| Formula | System | Theory | Remark | Isotropic ¹⁴N hyperfine coupling a [MHz] | Axial ¹⁴N hyperfine coupling b (A∥ = a + 2b) [MHz] | Quadrupole coupling eQVzz/h of ¹⁴N [MHz] | Net spin on the atom (in its Voronoi cell) [electrons] |
|---|---|---|---|---|---|---|---|
| wurtzite AlN | (Mg_Al–Hᵢ) defect complex, charge -1, spin 1/2, about Cs symmetry, nucleus: N with 4 Al at 1.89 to 1.92 Å, 2.32 Å from the atom with the most spin | PBEsol on HSE06 geometries | this charge is never the stable one | 7.62 | 2.84 | 0.04 | 0.054 |